According to r²SCAN, hexagonal intermetallic Rh2Zn3Sn2 (space group P63/mmc, No. 194) has a per-atom electron population of the occupied Rh(4d) states of 8.7, a band center ε_4d − E_F of occupied Rh states of -2.51 eV, a per-atom electron population of the occupied Zn(3d) states of 10, a band center ε_3d − E_F of occupied Zn states of -7.44 eV, a per-atom electron population of the occupied Sn(5s) states of 1.5 and a band center ε_5s − E_F of occupied Sn states of -7.63 eV. At the r2SCAN+rVV10 level, Cs2CuSbCl6 (space group Fm-3m) shows a per-atom electron population of the occupied Sb(5p) states of 2.0, a per-atom electron population of the occupied Cl(3p) states of 5.6 and a normalized first moment of the occupied Cl 3p projected density of states about the VBM of -3.98 eV.